Computed values

Calculations on Ga4Se4TeS (space group Imm2) (1 + 1 superlattice) with SevenNet-0 (machine-learned potential) yield a shear modulus (Hill average) of 11.80 GPa, a Young's modulus (Hill average) of 29.83 GPa, a highest zone-centre vibration of the computed cell of 335.0 cm⁻¹, a Poisson's ratio (Hill average) of 0.264, a longitudinal speed of sound in a polycrystal of 2.946 km/s and a transverse speed of sound in a polycrystal of 1.669 km/s.
With PET-OMat-S (machine-learned potential), we obtain for TaP (space group I41md) a volume of 15.9 Å³/atom.
With HISS+SOC, we obtain for a 2D sheet of Co2AsTe2 (two layers, turned 180°, Te over Te) a density of states within about 0.2 eV of the Fermi level of 0.149 states/eV per atom.
Calculations on Ca4Zn2Al (space group R-3m) with r2SCAN+SOC yield a density of states within about 0.4 eV of the Fermi level of 0.629 states/eV per atom.
Calculations on Sc3InS6 (space group R3) with LDA (remark: doubtful: it includes the strain energy of another functional's geometry) yield a formation energy of -1.69 eV/atom.
Calculations on Zn4S2TeSe (space group P222_1) (2 + 2 superlattice) with PBEsol yield a formation energy of -0.65 eV/atom.
Calculations on a 2D sheet of SnZnS2 with HISS (remark: doubtful) yield an electron affinity of 3.09 eV.
With r2SCAN+D3(BJ), we obtain for AgPO2 (space group Pm) a formation energy of -1.21 eV/atom.
With PBEsol, we obtain for HfNbMn2 (space group P4/mmm) a reflectance at 589 nm of 61.35 % and a refractive index at 193 nm of 1.099.
With r²SCAN, we obtain for Ba2Sr2AgAuO4F2 (space group Cm) (2 + 2 superlattice) (remark: doubtful) a hole mass (harmonic mean over directions) of 6.278 m_e.
Calculations on Ag2Au2SnGeO4 (space group C2) (1 + 1 superlattice) with SevenNet-l3i5 (machine-learned potential) yield a shear modulus (Hill average) of 15.75 GPa, a Young's modulus (Hill average) of 43.15 GPa, a highest zone-centre vibration of the computed cell of 550.4 cm⁻¹, a Poisson's ratio (Hill average) of 0.369, a longitudinal speed of sound in a polycrystal of 2.966 km/s and a transverse speed of sound in a polycrystal of 1.350 km/s.
Calculations on BaCaZrPbO6 (space group C2/m) (2 + 2 superlattice) with PBEsol yield an electron effective mass of 0.51 m_e.
With PBEsol, we obtain for Si4N4SO (space group Cm) a computed band gap of 4.51 eV.
With rVV10, we obtain for NiPtO4 (space group P-3m1) (4 + 4 superlattice) a volume of 11.1 Å³/atom.
With r²SCAN, we obtain for In2Ga2AsPSb2 (space group P2) (1 + 1 superlattice) a volume of 27.9 Å³/atom.
With LDA, we obtain for Co4Fe2AlGa (space group Pmmn) (2 + 2 superlattice) a magnetic moment of 1.21 μB/atom.